Calculated properties

At the LAK on r²SCAN geometries level, an In atom (bonded to 6 O; 3.15 Å from the defect) at interstitial H (charge +1; as a hydroxyl; nearest metals Ga at 2.6 Å, In at 2.7 Å, In at 2.8 Å, In at 2.8 Å and Ga at 3.1 Å) in amorphous In-Ga-O with In:Ga = 2:1 (remark: such values missed their lab check, which had only other elements; a learned potential made the glass) shows a ¹¹⁵In nuclear quadrupole coupling constant (C_Q) of 213 MHz.
According to HSE06 on r²SCAN geometries, an In atom (bonded to 6 O; 3.29 Å from the defect) at an O vacancy holding one H (charge +1; as H on metal; the missing O was bonded to 2 In and 2 Zn; nearest metals Zn at 1.9 Å, In at 2.0 Å, Zn at 2.3 Å, In at 2.4 Å and Zn at 3.3 Å) in amorphous In-Zn oxide (In:Zn = 1:2) (remark: such values missed their lab check, which had only other elements; a learned potential made the glass) has a ¹¹⁵In nuclear quadrupole coupling constant (C_Q) of 147 MHz.